With DFT-PBEsol, we obtain for SrMg3Se4 (Pm-3m) a birefringence Δn (ne − no) of 0.000.